Relaxed structures from a DFT study of interstitial O near the interface of amorphous HfO2 on amorphous InGaZnO4

They can include metastable forms and reference structures, such as a clean host or a free molecule. Learned potentials proposed many of the starting structures, and made any amorphous part.

A periodic cell (Ga20Hf40In20O161Zn20), relaxed in r2SCAN:
261
Lattice="11 0 0 0 11 0 0 0 26.3517" pbc="T T T"
Zn 7.12 4.996 -0.002
O 6.072 8.415 0.132
In 1.718 9.298 0.225
O 5.181 0.101 0.43
O 4.361 5.751 0.437
In 9.501 2.234 0.732
O 3.444 8.285 0.655
Ga 1.023 4.267 0.764
Zn 5.141 2.029 0.976
O 10.467 5.503 0.951
O 0.184 7.858 1.075
O 7.673 9.86 1.533
O 9.58 4.544 1.627
Zn 6.939 7.539 1.661
In 9.691 9.46 1.826
In 4.824 9.616 1.804
O 0.677 10.279 1.775
In 1.813 1.051 1.908
O 7.006 5.479 1.864
Zn 7.285 0.682 1.985
O 1.853 5.424 1.987
O 0.763 2.922 2.133
O 3.606 2.179 2.223
O 6.646 2.533 2.185
In 3.625 6.639 2.228
O 8.74 7.499 2.381
Ga 0.62 6.759 2.521
O 9.187 1.285 2.659
O 5.321 7.848 2.83
O 3.177 10.461 2.793
Zn 5.923 4.151 2.86
Ga 8.605 5.606 2.924
Zn 2.792 3.75 3.007
O 1.941 7.889 3.093
O 5.828 0.002 3.354
O 4.341 4.934 3.437
Ga 1.616 9.647 3.601
Zn 4.138 0.952 3.742
O 10.463 6.112 3.786
Zn 7.866 2.431 3.861
O 10.242 9.456 3.904
O 1.216 0.539 4.038
In 10.97 3.977 3.975
O 8.803 4.094 4.146
O 7.612 6.284 4.538
In 10.165 0.518 4.562
In 9.115 7.851 4.646
O 1.922 4.192 4.673
In 5.743 7.38 4.837
Ga 6.779 10.546 4.827
O 6.38 3.342 4.968
O 3.647 6.917 4.963
O 7.263 8.845 5.053
O 8.124 0.831 5.225
O 10.687 2.455 5.341
O 3.605 1.714 5.414
O 2.024 9.443 5.475
In 3.685 4.901 5.551
Ga 7.342 4.791 5.659
In 1.905 0.66 6.117
Zn 5.249 2.232 6.161
O 5.7 5.674 6.239
Ga 2.984 8.052 6.196
O 5.907 0.181 6.335
O 10.906 10.769 6.495
O 9.904 7.607 6.563
O 4.767 8.497 6.75
Zn 0.404 8.852 6.836
Ga 10.691 3.064 7.048
Ga 7.687 1.054 7.099
O 8.31 4.923 7.276
O 0.061 4.802 7.481
O 1.829 7.468 7.482
Ga 4.85 10.186 7.482
O 3.316 4.523 7.579
Ga 9.719 6.12 7.589
O 6.418 2.316 7.705
Zn 5.603 6.914 7.719
O 3.104 10.735 7.719
O 0.979 1.888 7.773
O 9.161 2.225 7.76
Zn 1.752 5.618 8.097
O 8.408 10.652 8.06
In 10.356 0.42 8.457
O 7.225 7.277 8.693
In 7.77 3.548 8.875
O 0.583 9.588 8.866
O 5.729 10.445 9.053
In 7.545 9.213 9.242
Zn 2.053 2.251 9.26
Ga 4.2 4.552 9.275
O 4.518 6.465 9.252
O 10.237 6.697 9.335
Ga 2.373 10.017 9.282
Zn 5.507 1.42 9.463
O 3.947 2.692 9.594
O 6.098 4.511 10.008
O 3.642 8.916 10.012
O 2.419 5.387 10.126
Ga 10.884 8.352 10.07
O 7.189 2.005 10.247
O 2.205 0.456 10.369
O 10.08 0.957 10.433
Ga 3.155 7.15 10.531
O 8.998 3.998 10.568
In 6.33 6.622 10.559
O 9.259 9.064 10.59
Ga 9.63 5.71 10.784
O 1.34 2.747 11.019
O 1.385 7.901 11.062
O 6.487 8.788 11.083
Ga 4.918 9.857 11.107
O 5.114 0.679 11.348
In 8.274 0.665 11.345
Zn 0.646 0.615 11.569
In 3.436 1.835 11.636
O 8.181 6.45 11.628
Zn 6.802 3.377 11.681
Ga 1.72 4.415 11.666
O 10.999 5.206 11.904
O 4.545 6.752 11.878
O 3.506 3.914 12.174
In 9.881 3.221 12.412
In 8.574 8.458 12.541
O 0.275 9.942 12.557
O 4.228 9.414 12.783
O 7.936 2.177 12.875
Ga 4.484 5.234 12.884
Ga 1.053 8.317 12.952
O 8.058 10.511 13.013
O 6.207 4.539 13.14
O 10.776 1.552 13.209
O 2.666 1.005 13.367
O 2.009 6.681 13.433
O 10.383 7.48 13.353
Zn 5.52 8.254 13.481
O 1.177 3.92 13.603
Zn 7.776 5.798 13.714
O 7.22 7.63 13.846
Zn 10.27 10.71 13.946
O 9.39 4.586 13.976
Hf 0.213 5.719 14.125
Zn 3.283 10.3 14.166
Hf 1.422 2.119 14.461
Hf 7.422 0.963 14.604
O 4.266 5.509 14.716
O 1.847 8.843 14.732
O 5.656 2.249 15.038
Hf 2.987 7.119 15.255
O 4.705 8.206 15.313
Hf 5.681 4.226 15.383
O 8.966 10.869 15.376
O 0.671 0.3 15.519
O 8.428 2.344 15.713
O 7.349 5.198 15.682
O 6.092 10.819 15.703
O 2.876 2.61 15.842
O 1.642 5.648 15.818
O 0.087 2.778 15.928
O 10.193 6.003 15.911
O 3.357 10.712 16.07
Hf 9.194 4.249 16.188
Hf 4.524 1.256 16.497
Hf 10 1.138 16.566
Hf 1.306 9.715 16.703
Hf 5.838 9.03 16.758
O 7.518 8.045 16.911
O 2.406 7.832 17.127
O 10.808 8.242 17.124
O 5.383 4.245 17.318
Hf 0.606 6.395 17.441
Hf 1.763 3.328 17.473
O 10.889 4.322 17.643
O 10.467 10.582 17.822
O 5.094 7.378 17.894
O 5.842 1.436 18.013
O 8.313 4.596 17.963
Hf 6.747 6.083 18.131
Hf 9.041 8.734 18.123
O 9.336 1.976 18.292
O 3.468 2.256 18.253
O 2.243 10.224 18.346
O 2.121 5.121 18.543
O 5.104 9.887 18.519
O 1.028 1.939 18.638
O 7.961 10.386 18.555
Hf 3.549 8.463 18.997
Hf 5.214 3.185 19.13
O 8.119 7.156 19.177
Hf 9.824 3.787 19.297
O 10.592 6.089 19.315
Hf 9.651 0.419 19.626
Hf 6.305 0.219 19.732
Hf 2.563 0.809 19.652
O 5.853 5.253 19.686
O 1.667 7.736 19.671
O 9.979 8.857 19.971
O 6.849 2.461 20.118
O 4.559 1.24 20.351
Hf 1.395 5.735 20.366
O 0.489 0.143 20.597
O 8.652 4.776 20.571
O 4.267 7.555 20.649
O 2.992 9.888 20.602
O 0.444 3.994 20.697
O 9.663 2.201 20.761
O 4.165 3.801 20.777
O 8.106 0.142 20.918
Hf 9.269 6.704 20.901
Hf 0.798 9.091 21.022
O 2.27 1.959 21.345
O 5.984 9.885 21.424
Hf 4.69 5.679 21.584
Hf 7.536 3.483 21.695
O 0.18 6.992 21.742
Hf 0.383 2.2 21.831
O 7.878 7.796 21.843
O 2.562 5.892 21.98
Hf 4.186 9.183 22.237
Hf 4.116 2.296 22.293
O 6.535 5.155 22.281
Hf 7.887 9.748 22.383
O 2.086 8.655 22.591
O 10.071 9.511 22.55
O 4.035 0.174 22.803
O 6.147 2.368 22.814
O 8.992 5.682 22.904
O 5.118 7.328 23.09
O 4.178 4.257 23.219
O 8.673 2.901 23.261
O 0.611 0.789 23.415
Hf 1.552 6.931 23.44
O 0.399 3.372 23.475
Hf 7.241 6.683 23.549
O 8.508 0.072 23.983
O 7.266 8.711 24.12
O 3.22 2.046 24.214
Hf 9.727 4.391 24.314
Hf 10.396 10.416 24.332
O 6.114 0.259 24.516
O 3.972 9.232 24.492
Hf 7.232 2.002 24.566
O 0.108 6.013 24.613
O 2.982 6.331 24.682
Hf 4.112 0.211 24.833
O 5.936 5.788 24.941
O 0.602 8.632 24.864
Hf 1.232 2.047 24.962
Hf 4.096 4.359 25.193
O 8.482 6.284 25.333
Hf 4.599 7.401 25.339
O 5.547 2.948 25.642
O 8.271 3.57 25.625
Hf 10.132 7.298 25.813
Hf 7.267 10.021 25.761
O 10.767 0.843 25.87
O 10.858 3.382 25.9
O 9.292 9.228 25.878
O 2.38 3.599 26.043
O 2.366 0.375 26.096
O 7.867 1.031 26.342

A periodic cell (Ga20Hf40In20O161Zn20), relaxed in r2SCAN:
261
Lattice="11 0 0 0 11 0 0 0 26.3517" pbc="T T T"
O 7.957 0.974 0.01
O 10.479 5.311 0.021
In 1.63 9.48 0.049
O 5.947 8.383 0.08
O 4.234 5.723 0.425
O 5.338 0.029 0.484
O 3.26 8.298 0.626
Ga 0.92 4.063 0.78
Zn 5.169 1.961 0.991
In 9.056 2.534 1.134
O 10.928 7.77 1.101
O 9.946 4.801 1.307
O 7.691 9.665 1.469
Zn 6.955 7.568 1.578
In 4.723 9.518 1.74
O 7.034 5.434 1.77
O 1.665 5.369 1.937
In 9.719 9.51 1.856
O 0.776 10.174 1.871
Zn 7.235 0.471 1.992
In 1.919 0.976 2.002
O 6.777 2.451 2.169
In 3.503 6.569 2.191
O 3.743 2.099 2.324
O 0.948 2.841 2.252
Ga 0.54 6.748 2.516
O 8.655 7.436 2.528
O 9.176 0.912 2.669
Zn 5.951 4.107 2.716
Ga 8.645 5.539 2.774
O 5.266 7.736 2.753
O 3.222 10.378 2.923
Zn 2.832 3.659 3.022
O 9.04 3.694 3.131
O 1.899 7.776 3.14
O 4.386 4.859 3.437
O 5.896 10.869 3.4
Ga 1.593 9.56 3.613
Zn 4.245 0.847 3.81
O 10.426 5.983 3.79
In 0.049 3.905 3.926
O 10.296 9.341 3.948
Zn 7.916 2.313 3.956
O 1.225 0.536 4.106
O 7.691 5.944 4.537
In 10.177 0.435 4.585
In 9.111 7.712 4.637
O 1.95 4.062 4.713
In 5.746 7.188 4.705
Ga 6.804 10.378 4.891
O 3.646 6.84 4.963
O 6.584 3.23 5.082
O 7.227 8.641 5.077
O 8.137 0.688 5.273
O 10.352 2.546 5.31
O 3.668 1.673 5.444
O 2.011 9.382 5.486
In 3.642 4.839 5.583
Ga 7.213 4.755 5.879
In 1.96 0.589 6.129
Zn 5.306 2.14 6.195
Ga 2.986 7.993 6.187
O 5.641 5.651 6.287
O 5.934 0.088 6.37
O 10.922 10.747 6.511
O 9.892 7.553 6.563
O 4.734 8.466 6.758
Zn 0.394 8.808 6.817
Ga 10.663 3.038 7.033
Ga 7.714 0.991 7.126
O 8.309 4.881 7.37
O 0.053 4.766 7.501
O 1.816 7.415 7.465
Ga 4.845 10.131 7.519
O 3.303 4.494 7.61
Ga 9.729 6.093 7.621
O 0.996 1.887 7.703
Zn 5.577 6.97 7.736
O 3.111 10.714 7.739
O 9.172 2.174 7.804
O 6.444 2.252 7.75
Zn 1.74 5.59 8.133
O 8.439 10.597 8.085
In 10.382 0.39 8.468
O 7.224 7.259 8.692
In 7.807 3.476 8.947
O 0.583 9.55 8.854
O 5.74 10.411 9.079
Zn 2.062 2.245 9.211
Ga 4.215 4.529 9.294
O 4.54 6.429 9.274
O 10.253 6.688 9.349
In 7.566 9.184 9.276
Ga 2.362 9.984 9.293
Zn 5.529 1.397 9.477
O 3.96 2.669 9.572
O 6.118 4.469 10.038
O 3.661 8.887 9.968
O 2.415 5.4 10.135
Ga 10.891 8.341 10.087
O 2.196 0.447 10.343
O 7.209 1.959 10.304
O 10.108 0.945 10.433
Ga 3.169 7.144 10.542
O 9.038 3.976 10.598
In 6.356 6.589 10.565
O 9.274 9.058 10.62
Ga 9.646 5.698 10.796
O 1.379 2.749 10.981
O 1.407 7.935 11.067
O 6.493 8.772 11.099
Ga 4.928 9.857 11.067
O 5.11 0.678 11.339
In 8.334 0.644 11.392
Zn 0.668 0.636 11.58
In 3.435 1.834 11.603
O 8.203 6.446 11.626
Zn 6.786 3.338 11.723
Ga 1.732 4.41 11.663
O 0.015 5.217 11.916
O 4.566 6.75 11.886
O 3.544 3.919 12.131
In 9.882 3.244 12.462
In 8.605 8.461 12.578
O 0.276 9.974 12.571
O 4.199 9.414 12.722
O 7.964 2.183 12.908
Ga 4.498 5.226 12.888
Ga 1.076 8.361 12.957
O 8.127 10.518 13.076
O 10.822 1.589 13.214
O 6.225 4.542 13.16
O 2.705 1.029 13.358
O 2.02 6.718 13.426
O 10.411 7.501 13.361
Zn 5.506 8.227 13.377
O 1.234 3.954 13.579
Zn 7.792 5.807 13.719
O 7.202 7.619 13.805
O 9.403 4.621 14.003
Zn 10.312 10.757 13.983
Hf 0.236 5.739 14.125
Zn 3.354 10.332 14.151
Hf 1.489 2.161 14.462
Hf 7.492 1.019 14.659
O 4.27 5.53 14.709
O 1.885 8.901 14.709
O 5.713 2.311 15.08
Hf 3.004 7.155 15.226
O 4.706 8.251 15.215
Hf 5.698 4.276 15.396
O 9.046 10.95 15.444
O 0.739 0.378 15.523
O 8.494 2.417 15.749
O 7.353 5.274 15.719
O 6.129 10.913 15.703
O 2.938 2.667 15.842
O 1.654 5.676 15.799
O 0.161 2.869 15.901
O 10.208 6.053 15.916
O 3.455 10.753 16.06
Hf 9.205 4.323 16.241
Hf 4.568 1.334 16.542
Hf 10.092 1.249 16.617
O 7.553 8.33 16.677
Hf 5.797 9.116 16.662
Hf 1.353 9.776 16.671
O 10.854 8.329 17.017
O 2.441 7.88 17.089
O 5.409 4.293 17.331
Hf 0.63 6.471 17.406
Hf 1.784 3.385 17.465
O 10.862 4.318 17.684
O 5.115 7.448 17.812
O 10.492 10.647 17.817
Hf 9.041 8.919 17.904
O 8.287 4.655 18.011
O 5.912 1.512 18.062
Hf 6.658 6.1 18.087
O 9.347 2.037 18.331
O 3.507 2.302 18.27
O 2.286 10.27 18.32
O 1.064 1.907 18.516
O 2.118 5.19 18.506
O 5.124 9.937 18.491
O 7.982 10.512 18.521
O 8.074 7.322 18.954
Hf 3.549 8.522 18.968
Hf 5.306 3.254 19.202
O 10.585 6.162 19.191
Hf 9.741 3.864 19.356
Hf 2.571 0.873 19.631
O 5.773 5.382 19.642
O 1.656 7.801 19.59
Hf 6.296 0.196 19.703
Hf 9.632 0.483 19.653
O 9.948 8.919 19.837
O 6.959 2.802 20.225
Hf 1.345 5.791 20.32
O 4.649 1.317 20.372
O 0.505 0.188 20.543
Hf 9.258 6.98 20.593
O 4.232 7.607 20.614
O 3.013 9.954 20.57
O 0.45 4.041 20.661
O 8.747 4.995 20.706
O 9.692 2.258 20.803
O 4.138 3.845 20.763
O 8.063 0.173 20.909
Hf 0.795 9.149 20.946
O 2.285 1.979 21.346
O 5.975 9.829 21.371
Hf 4.586 5.73 21.541
O 0.115 7.049 21.602
Hf 0.404 2.284 21.88
Hf 7.643 3.689 21.941
O 2.493 5.93 21.931
O 7.948 7.711 21.913
O 6.391 5.273 22.206
Hf 4.135 9.224 22.236
Hf 4.158 2.339 22.29
Hf 7.835 9.721 22.345
O 10.076 9.475 22.392
O 2.041 8.694 22.515
O 4.112 0.202 22.802
O 6.194 2.506 22.914
O 4.967 7.381 23.114
O 4.08 4.257 23.211
O 8.523 5.182 23.322
O 0.511 0.821 23.356
O 8.798 2.695 23.402
Hf 1.444 6.96 23.38
O 0.48 3.362 23.598
Hf 7.102 6.682 23.581
O 8.49 0.011 23.922
O 7.118 8.762 24.038
O 3.201 2.01 24.187
O 10.834 6.076 24.235
Hf 10.364 10.328 24.196
O 6.151 0.269 24.522
Hf 9.823 4.213 24.488
O 3.845 9.301 24.529
Hf 7.295 1.967 24.617
O 2.817 6.326 24.671
O 0.59 8.523 24.761
Hf 4.194 0.257 24.851
O 5.76 5.76 24.903
Hf 1.275 1.826 25.024
Hf 4.005 4.3 25.181
Hf 4.423 7.402 25.32
O 8.224 6.659 25.446
O 5.451 2.886 25.668
Hf 10.069 7.324 25.681
Hf 7.274 9.964 25.73
O 0.297 0.165 25.779
O 8.194 3.599 25.766
O 9.283 9.254 25.764
O 2.274 3.545 26.012
O 10.752 2.799 26.112
Zn 7.059 5.126 26.222
O 2.654 0.525 26.294

A periodic cell (Ga20Hf40In20O161Zn20, charge +1, net moment 1 μB), relaxed in r2SCAN:
261
Lattice="11 0 0 0 11 0 0 0 26.3517" pbc="T T T"
O 7.83 1.067 0.034
O 5.999 8.414 0.037
In 1.721 9.365 0.196
O 5.154 0.115 0.435
O 4.352 5.717 0.442
Ga 0.867 4.346 0.709
O 3.398 8.258 0.717
In 9.572 2.053 0.808
O 10.413 5.676 0.832
Zn 5.159 2.034 0.984
O 0.188 8.026 1.057
O 7.558 9.776 1.495
O 7.18 5.613 1.609
Zn 6.997 7.677 1.589
In 4.817 9.637 1.813
In 9.688 9.618 1.841
O 0.755 10.335 1.801
O 1.932 5.463 1.853
Zn 7.278 0.643 2.019
In 1.845 1.089 1.954
O 0.711 2.942 2.056
O 8.974 3.721 2.102
O 3.617 2.177 2.22
Ga 9.008 5.646 2.163
O 8.817 7.55 2.333
O 6.492 2.464 2.406
Ga 0.626 6.768 2.353
O 9.285 0.725 2.524
In 3.594 6.765 2.462
Zn 6.16 4.342 2.636
Zn 2.971 3.868 2.814
O 5.392 7.86 2.801
O 3.186 10.447 2.863
O 1.854 7.846 3.175
O 4.541 4.965 3.368
O 5.854 10.955 3.398
O 9.115 3.382 3.519
O 10.447 5.863 3.528
Ga 1.52 9.653 3.588
Zn 4.175 0.953 3.766
O 10.36 9.348 3.921
In 0.183 3.852 3.971
O 1.198 0.608 4.071
Zn 7.556 2.35 4.067
O 2.113 4.187 4.531
O 7.678 6.038 4.533
In 9.173 7.643 4.522
In 10.148 0.475 4.57
O 3.721 6.894 4.834
In 5.862 7.306 4.781
Ga 6.803 10.438 4.856
O 7.366 8.748 4.989
O 8.113 0.789 5.23
O 6.433 3.361 5.259
O 10.591 2.496 5.388
O 2.026 9.443 5.446
O 3.634 1.683 5.452
In 3.796 4.861 5.518
Ga 7.23 4.881 5.904
In 1.919 0.613 6.127
Ga 3 8.025 6.068
Zn 5.199 2.181 6.322
O 5.651 5.774 6.318
O 5.947 0.112 6.355
O 9.965 7.477 6.456
O 10.9 10.728 6.483
O 4.754 8.504 6.67
Zn 0.406 8.792 6.763
Ga 7.678 0.991 7.134
Ga 10.671 3.02 7.114
O 1.866 7.386 7.345
O 8.341 4.889 7.384
O 3.381 4.464 7.537
O 0.104 4.754 7.492
Ga 4.841 10.154 7.49
Ga 9.779 6.08 7.598
O 3.106 10.714 7.73
O 0.976 1.833 7.774
O 6.408 2.221 7.807
O 9.143 2.166 7.799
Zn 5.509 7.045 7.781
Zn 1.815 5.574 8.054
O 8.417 10.576 8.051
In 10.362 0.341 8.452
O 7.181 7.271 8.702
O 0.594 9.505 8.829
In 7.78 3.474 8.951
O 5.72 10.388 9.065
Zn 2.05 2.192 9.263
Ga 4.215 4.502 9.273
O 4.5 6.417 9.274
O 10.232 6.68 9.335
In 7.544 9.187 9.285
Ga 2.369 9.969 9.28
Zn 5.506 1.36 9.514
O 3.939 2.65 9.595
O 6.097 4.462 10.027
O 3.641 8.863 9.995
O 2.404 5.345 10.098
Ga 10.886 8.322 10.082
O 7.186 1.952 10.321
O 2.194 0.405 10.368
O 10.096 0.895 10.418
Ga 3.143 7.104 10.547
O 9.046 3.952 10.58
In 6.328 6.575 10.57
O 9.264 9.034 10.611
Ga 9.637 5.679 10.785
O 1.338 2.701 11.018
O 1.386 7.874 11.071
O 6.476 8.75 11.113
Ga 4.898 9.807 11.116
O 5.083 0.631 11.365
In 8.322 0.628 11.386
Zn 0.647 0.581 11.58
In 3.417 1.804 11.639
Ga 1.707 4.378 11.643
O 8.183 6.411 11.626
Zn 6.76 3.307 11.736
O 0.011 5.2 11.905
O 4.537 6.716 11.884
O 3.492 3.889 12.164
In 9.882 3.205 12.44
In 8.573 8.42 12.559
O 0.271 9.917 12.571
O 4.193 9.36 12.782
O 7.939 2.145 12.91
Ga 4.458 5.205 12.896
Ga 1.052 8.296 12.962
O 8.077 10.474 13.043
O 10.764 1.52 13.209
O 6.185 4.507 13.154
O 2.657 0.975 13.369
O 2.01 6.664 13.447
O 10.383 7.454 13.358
Zn 5.505 8.214 13.475
O 1.162 3.889 13.594
Zn 7.768 5.768 13.708
O 7.205 7.594 13.847
O 9.385 4.574 13.98
Zn 10.253 10.68 13.957
Hf 0.218 5.697 14.124
Zn 3.277 10.273 14.167
Hf 1.418 2.093 14.461
Hf 7.421 0.95 14.627
O 4.256 5.492 14.724
O 1.835 8.823 14.743
O 5.651 2.239 15.059
Hf 2.981 7.103 15.268
O 4.699 8.191 15.318
Hf 5.675 4.216 15.39
O 8.961 10.857 15.403
O 0.665 0.293 15.519
O 8.428 2.339 15.719
O 7.345 5.186 15.676
O 6.077 10.81 15.714
O 2.874 2.597 15.834
O 1.641 5.621 15.831
O 0.09 2.781 15.927
O 10.191 5.995 15.907
O 3.346 10.696 16.069
Hf 9.183 4.247 16.19
Hf 4.509 1.241 16.501
Hf 10.002 1.141 16.568
Hf 1.294 9.707 16.698
Hf 5.826 9.025 16.757
O 7.497 8.017 16.916
O 2.39 7.825 17.135
O 10.791 8.241 17.118
O 5.381 4.289 17.33
Hf 0.587 6.393 17.435
Hf 1.753 3.338 17.455
O 10.871 4.319 17.652
O 10.46 10.58 17.821
O 5.074 7.392 17.91
O 5.843 1.463 18.015
O 8.296 4.604 17.964
Hf 6.737 6.098 18.123
Hf 9.025 8.738 18.113
O 3.461 2.264 18.243
O 9.314 1.973 18.283
O 2.23 10.226 18.346
O 2.101 5.125 18.547
O 5.083 9.912 18.507
O 7.936 10.381 18.538
O 1.018 1.941 18.615
Hf 3.534 8.481 18.991
Hf 5.207 3.209 19.116
O 8.102 7.173 19.186
Hf 9.801 3.778 19.296
O 10.575 6.111 19.313
Hf 9.646 0.415 19.615
Hf 2.54 0.826 19.635
Hf 6.291 0.236 19.71
O 5.849 5.285 19.706
O 1.661 7.75 19.679
O 9.957 8.88 19.967
O 6.828 2.516 20.143
O 4.547 1.266 20.349
Hf 1.367 5.738 20.357
O 0.489 0.15 20.591
O 8.636 4.791 20.562
O 2.982 9.915 20.599
O 9.685 2.185 20.727
O 4.129 3.833 20.736
O 0.413 4.008 20.712
O 4.264 7.598 20.66
O 8.079 0.171 20.89
Hf 9.244 6.718 20.892
Hf 0.788 9.104 21.001
O 2.252 1.976 21.338
O 5.956 9.921 21.424
Hf 4.653 5.71 21.538
Hf 7.487 3.566 21.709
O 0.146 7.012 21.74
Hf 0.364 2.201 21.832
O 7.855 7.819 21.857
O 2.539 5.931 21.968
Hf 4.1 2.314 22.248
Hf 4.152 9.233 22.227
O 6.463 5.219 22.324
Hf 7.87 9.793 22.363
O 10.028 9.543 22.539
O 2.061 8.679 22.578
O 3.997 0.226 22.816
O 6.126 2.426 22.85
O 8.908 5.673 22.892
O 4.119 4.277 23.142
O 5.062 7.399 23.134
O 8.7 2.88 23.176
O 0.609 0.805 23.428
Hf 1.51 6.954 23.421
O 0.403 3.383 23.482
Hf 7.202 6.768 23.544
O 8.492 0.146 23.974
O 7.235 8.791 24.082
O 3.247 2.154 24.245
Hf 9.717 4.381 24.254
Hf 10.375 10.418 24.32
O 6.092 0.295 24.523
Hf 7.279 1.992 24.525
O 0.041 6.036 24.543
O 3.866 9.294 24.527
O 2.902 6.312 24.719
Hf 4.1 0.277 24.842
O 0.593 8.649 24.842
Hf 1.204 2.065 24.98
O 5.741 5.793 24.979
Hf 4.001 4.273 25.08
O 8.386 6.454 25.298
Hf 4.479 7.47 25.306
O 8.222 3.628 25.496
O 5.523 3.003 25.687
Hf 10.137 7.32 25.807
Hf 7.234 10.029 25.752
O 10.789 0.799 25.878
O 10.746 3.349 25.903
O 9.273 9.293 25.874
O 2.267 3.669 26.015
O 2.37 0.441 26.091
Zn 7.061 4.986 26.152
